DFT results

crystal; symmetry; case; method; remark; result
GaP (gallium phosphide); F-43m, cubic; Ga recoil, E_recoil = 35.7 eV, single run, T = 0 K, N = 144 atoms, CN = 4 (P), PKA direction [1 1 0.17], 28° off the PKA→P bond vector, impact parameter b = 0.5 Å to Ga 3.8 Å ahead; RPBE on r2SCAN geometries; not checked against measurements; excess potential energy ΔE_pot over the pristine lattice at the trajectory's highest-energy snapshot 25.39 eV
a-Zn2SiO4; -; reaction Si-O + H2 → Si-H + H-O of one molecule with one Si-O bond, for a representative 1.6 Å bond between the Si under attack (bound to 4 O) and the leaving-group O (bound to 1 Si and 2 Zn, at 96° and 149° to the bond); rev-vdW-DF2 on r2SCAN+rVV10 geometries; "the same calculation in r2SCAN+rVV10 missed its lab check on reaction energies; a learned potential made the glass; other bonds change too; the search is unsure in glasses with a metal; reducing the cations instead may be far more favourable; the attacked bond doesn't fully break"; reaction energy relative to the gas-phase molecule and the pristine glass (negative = exothermic) 1.05 eV
non-crystalline SiO2 of normal mass density from a bond-switching simulation; -; reaction Si-O + H2 → Si-H + H-O of one molecule with one Si-O bond, TS structure for a 1.61 Å scissile bond chosen as representative, where the attacked silicon has 4 O ligands and the leaving oxygen binds 2 Si at 146° to the bond; r2SCAN+rVV10; the glass is a bond-switching model; "wavenumber of the imaginary mode with the remaining glass immobilised 879 cm-1; Si(attacked)–O(leaving) distance 1.81 Å; d(Si–H) between the attacked atom and the attacking atom from the molecule 1.66 Å; distance between the molecule's attacking and transferred hydrogen atoms 1.18 Å; distance d(O–H) between the leaving and transferred atoms 1.10 Å"
otherwise H-saturated 3C-SiC(001)-2×1 slab; -; reaction H(g) + Cl* → HCl(g) (abstraction by a radical) at a surface Si atom, Si-H at a neighbouring site, 1.52 nm² periodic surface cell; ωB97M-V//r2SCAN+rVV10; r2SCAN+rVV10 missed its lab check on barriers; "activation energy from the adsorbed state 0.70 eV; ΔE‡ measured from the infinitely separated reactants 0.72 eV; Eb,rev referenced to the adsorbed products 0.77 eV; energetic span of the reaction path, desorption included (largest rise from any state to a later one) 0.72 eV"
CuAu-I ordered InGaAs2; P-4m2; Ir on Ga's site, an ordered alloy, in its lowest form at each charge; HSE06; "the spin is unsure; not checked against measurements"; "defect relaxation volume for q = 0 -3.7 Å^3; formation energy sensitivity to equibiaxial tensile strain in the (001) plane for the defect with charge 0, ∂E_form/∂ε -47 meV/%; dE_f/dε for uniaxial stress along tetragonal [100], tension positive, charge state 0 -23 meV/%"
amorphous In-Ga-Zn oxide (In:Ga:Zn = 1:3:6); -; "H atom (neighbours In at 1.82 Å (which has 5 O), Zn at 1.90 Å (4 O); nearest O at 2.47 and 2.59 Å) at interstitial H (charge -1; as H on metal; nearest metals In at 1.8 Å, Zn at 1.9 Å, Zn at 2.5 Å, Zn at 3.0 Å and Zn at 3.0 Å)"; LAK on r2SCAN geometries; "such values missed their lab check, which had only other elements; a learned potential made the glass; usually not the lowest form at this charge"; "²H quadrupole coupling constant C_Q 0.054 MHz; ηQ 0.13"
(010)-oriented YF3 surface; -; reaction Y* + 3 F* + 3 H(Me2amd)(g) → Y vacancy + Y(Me2amd)3(g) + 3 HF(g) (Me2amd = N,N'-dimethylacetamidinate) at a top Y atom (originally bonded to 8 F), 1.66 nm² surface cell; RPBE//r2SCAN+rVV10; r2SCAN+rVV10 missed its lab check on which materials etch; overall reaction energy, normalized per atom removed 5.22 eV
six-coordinate site of α-AlF3(01-12); -; reaction Al(CH3)2* + F* + Al(CH3)3(g) → Al(CH3)3* + AlF(CH3)2(g) at a top Al atom (originally bonded to 6 F), 1.92 nm² surface cell; ωB97M-V//r2SCAN+rVV10; not checked against measurements; ligand uptake energy (negative = exothermic) 0.65 eV
SiH(OH)2-H + CH3CO3H reaction (Si–H oxidation, aqueous); -; extra explicit H2O: 3, etchant: 1 mol/L, reaction type: multistep oxidation; PBE0-D3(BJ)/SMD//B3LYP-D4; "this method missed its lab check; in ωB97M-V/SMD it lies below a neighboring minimum, so is no barrier from that side"; Gibbs free energy of TS2 (2 H transfers) relative to the separated reactants at 25 °C 53.9 kJ mol⁻¹
polar orthorhombic Hf0.25Zr0.75O2 (space group 29) with cation-site Sr at 6.25% and compensating O vacancies on 3.12% of the O sublattice; -; zero stress, one Zr23Hf7Sr2O62 special quasirandom structure (SQS); r2SCAN+rVV10; -; "direction-averaged clamped-strain static permittivity 24.4; static k value along the long a-axis at fixed strain 21.7; constant-strain static dielectric constant, b-axis component 24.5; static dielectric tensor component ε33 at fixed strain, with 3 along the polar axis c 27.1"
β-Si3N4(0001) functionalized with NH2 at 6.0/nm² and NH at 6.0/nm²; -; "band of the C-C stretch of CH3 bonded to C (mixed with the skeletal bend at C bonded to three C and Hf; one mode per cell) at the reacting site after the step N-H* + Hf(MeCp)2Me(OMe) → N-Hf(MeCp)2(OMe)* + CH4, cell area 1.5 nm²"; PBEsol; "such values missed their lab check in r2SCAN+rVV10; the product may have lower forms"; harmonic vibrational frequency 629 cm-1
amorphous InGaZnO_x (In/Ga/Zn molar ratio 2/1/3); -; "O atom (of a hydroxyl; neighbours Zn at 2.07 Å (which has 5 O), In at 2.23 Å (6 O), In at 2.30 Å (6 O); H at 0.986 Å; 0.99 Å from the defect) at interstitial H (charge +1; as a hydroxyl; nearest metals In at 2.3 Å, Zn at 2.5 Å, In at 2.6 Å, Zn at 3.0 Å and In at 3.1 Å), 1 eV smearing, energy calibration from the experimental ZnO peak position"; r2SCAN with a full core hole; "not checked against measurements; a learned potential made the glass"; "X-ray absorption cross-section σ at O K-edge peak 1 of 2 1.45 Mb; absolute height of the 2nd of 2 peaks in the oxygen K-edge absorption spectrum 1.15 Mb"